Simulation summary

We ran LAK on r2SCAN geometries on an In atom (bonded to 4 O; to 5 O without the defect; 2.36 Å from the defect) at an O vacancy holding one H (charge -1; as H on metal; the missing O was bonded to 2 In and 2 Ga; nearest metals Ga at 2.1 Å, In at 2.4 Å, Ga at 2.4 Å, In at 2.8 Å and In at 3.2 Å) in InGaZnO4 (amorphous, quench rate = 270 K/ps) (remark: such values missed their lab check, which had only other elements; a learned potential made the glass; it may ionize in a larger cell; metals trap two of the electrons, and in HSE06 such forms are almost never as stable as charge +1; includes a lasting rearrangement of the glass) and found that its ¹¹⁵In NMR quadrupolar coupling parameter C_Q is 331 MHz.
When an N atom (in C3H8N; bonded to 2 C, and to Si of the surface) of the adsorbed product of the step Hf(NEtMe)4 → Hf(NEtMe)3* + NEtMe* on bare (0001)-oriented β-Si3N4 surface (θ = 0.67 nm⁻²) is calculated with r2SCAN ΔSCF on r2SCAN+rVV10 geometries (remark: its lab check passed, but had no case like this; the surface is metastable, as it has a lower form; the product may have lower forms), the N 1s core-level binding energy (CLBE, from the surface's pre-adsorption vacuum level, aligned to one measured peak) is 403.41 eV, the EB(N 1s) − EB(substrate N 1s) is 0.77 eV, the N 1s initial-state shift vs. the substrate line is 0.44 eV and the N 1s XPS shift due to final-state effects, measured from the substrate's own peak is 0.33 eV.
We ran r2SCAN-D4//ωB97X-D3(BJ) on the gas-phase dissociative electron attachment e⁻ + GeMe3(OAc) → GeMe3⁻ + OAc (remark: not checked against measurements) and found that its thermochemical onset at 0 K is 2.91 eV.
When a Zn atom (bonded to 4 O; 3.11 Å from the defect) at interstitial H (charge +1; as a hydroxyl; nearest metals Zn at 2.2 Å, Zn at 2.5 Å, In at 2.6 Å, In at 2.8 Å and In at 2.8 Å) in amorphous InGaZnO_x (In/Ga/Zn molar ratio 1/1/2) is calculated with r2SCAN (remark: not checked against measurements; a learned potential made the glass; without the cell's charged background, about 0.2 eV higher per unit of positive charge; with the core hole its sign may differ), the initial-state Zn 1s core-level binding energy shift relative to the Zn average in the defect-free film is 0.01 eV and the defect-induced initial-state shift in the Zn 1s binding energy of the same atom is 0.23 eV.